We ran r2SCAN+rVV10 on NiSi(010) (Pnma, b < a and b < c) with 10.6 Br atoms per nm² adsorbed on the clean surface (1.13 nm² cell) (remark: a rebuilt layer, which a real surface needn't reach; the starting surface has a lower form) and found that its electron work function is 5.05 eV and its work function change relative to the unmodified surface is 0.27 eV.

We ran LAK on r2SCAN geometries on an In atom (bonded to 7 O; to 6 O without the defect; 2.94 Å from the defect) at interstitial H (charge -1; as a hydroxyl; nearest metals Ga at 2.3 Å, In at 2.5 Å, In at 2.7 Å, In at 2.7 Å and In at 2.9 Å) in amorphous In-Ga-O with In:Ga = 1:1 (remark: such values missed their lab check, which had only other elements; a learned potential made the glass; metals trap two of the electrons, and in HSE06 such forms are almost never as stable as charge +1) and found that its ¹¹⁵In C_Q is 238 MHz.